Calculated properties

DFT (PBEsol) run on hexagonal close-packed Pd (remark: without LO-TO splitting) finished: maximum zone-center phonon frequency (no LO-TO splitting) = 224 cm^-1